Calculated properties

HSE06 gives V_{Al}-H_{i} in alpha-Al2O3 (charge 0, spin 1, about C1 symmetry, nucleus: O with 4 Al at 1.86 to 2.05 Å, 4.7 Å from the atom with the most spin) (remark: the ground state is unsure) an oxygen-17 hyperfine interaction tensor eigenvalue closest to zero of -3.36 MHz, a principal component of A(¹⁷O) with the second-largest magnitude of -3.46 MHz, a ¹⁷O A-tensor eigenvalue of largest magnitude of -40.0 MHz and a core-polarization contribution to the ¹⁷O isotropic hyperfine coupling constant of 9.99 MHz.
ωB97M(2)//PBE0-D3(BJ) predicts that the gas-phase reaction Ti(C5Me5)(OMe)3 + HF → TiF(OMe)3 + C5Me5H (remark: not checked against measurements) has an enthalpy of reaction at 298 K of -25.3 kJ/mol.
r2SCAN+rVV10 with spin–orbit coupling gives substitutional N at one Te site next to a vacant Te site in the same Te plane of freestanding single-layer 2H-MoTe2 (remark: such values missed their lab check) a (-1/-2) thermodynamic transition level above the valence band edge of 1.52 eV, a (-1/-2) thermodynamic transition level below the conduction band edge of -0.48 eV and a charge-state transition energy E(-1/-2) on the absolute vacuum scale of -3.43 eV.
HSE06 ΔSCF on r2SCAN+rVV10 geometries gives an F atom (bonded to Hf of the surface; accepting an H bond from O) of reacted HF (split into F (on Hf) and H (on O)) on amorphous HfO2 with a surface OH density of 6.7 nm⁻² (coverage 0.84 per nm²) (remark: its lab check passed, but had no case like this; one small patch, and a learned potential made the glass; other products may be lower) a F 1s core-electron binding energy (CEBE) from the adsorbate-free substrate's vacuum level on a scale anchored to one measured line of 688.70 eV.
transition-state theory on rev-vdW-DF2//r2SCAN+rVV10 gives the reaction Hf-O-H* + ZnEt2 → Hf-O-ZnEt* + C2H6 (next cycle's ligand exchange; following O-H* + HfCl4 → O-HfCl3* + HCl and then O-HfCl3* + H2O → O-HfCl2(OH)* + HCl and then O-HfCl2(OH)* + H2O → O-HfCl(OH)2* + HCl and then O-HfCl(OH)2* + H2O → O-Hf(OH)3* + HCl; the grafted Hf is bonded to one O and one OH of the surface) on hydroxylated (101) surface of α-cristobalite SiO2, 4.9 OH nm⁻², all single silanols (1.63 nm² cell) (remark: r2SCAN+rVV10 missed its lab check on barriers) a log10 of the rate constant in s⁻¹ from the adsorbed state at 300 °C of 7.5 and a log10 of the rate constant in s⁻¹ from the adsorbed state at 400 °C of 8.3.
RPBE//rev-vdW-DF2 gives the reaction BOH* → OH* + B* on Mo(321) (remark: not checked against measurements) a surface reaction energy ΔE, each adsorbate in its own cell of -0.34 eV.
r2SCAN predicts that the Rh2Si-terminated MnP-type RhSi(101) / 4 atomic planes of hcp Ru(0001) / Rh2Si-terminated MnP-type RhSi(101) junction (listed from the bottom up, matched at 3:12:3 surface cells, strained by up to 2.8%, close-packed rows parallel, the two leads twinned) (remark: an idealized interface) has an interlayer spacing (between the lower RhSi and the Ru) of 2.43 Å, a smallest nearest-neighbour Si–Ru separation between the lower RhSi crystal and the ruthenium of 2.30 Å and a smallest nearest-neighbour Rh–Ru separation between the lower RhSi crystal and the ruthenium of 2.63 Å.
transition-state theory on rev-vdW-DF2//r2SCAN+rVV10 gives the reaction [Cl]* + Ru(EtCp)2 → EtCp* + [Cl]Ru(EtCp) (Ru(EtCp)2 = bis(ethylcyclopentadienyl)ruthenium) at a full inhibitor layer of dichlorodimethylsilane (bound by SiMe2Cl2 → SiC2H6Cl* + Cl*; 1.7 per nm²), less one molecule per cell, on bare TiN(100) (1.78 nm² cell, gas at 10 Pa) (remark: not checked against measurements; with estimated vibrations) a log10 of the net rate per site in s⁻¹ at 150 °C, ignoring competing reactions of -28.8, a log10 of the net rate per site in s⁻¹ at 250 °C, ignoring competing reactions of -22.7 and a log10 of the net rate per site in s⁻¹ at 350 °C, ignoring competing reactions of -18.7.